Simulation summary

| formula | symmetry | system | functional | remark | surface energy σ [J/m²] |
|---|---|---|---|---|---|
| Hf2ZrIrAu2Al3 (010) | Amm2, No. 38 | 5.8 Å film | TM | doubtful: it includes the strain energy of another functional's geometry | 2.32 |
| KGeF2Cl (010) | P2_1/m, No. 11 | 8.8 Å film | vdW-DF-C09 | doubtful: it includes the strain energy of another functional's geometry | 0.26 |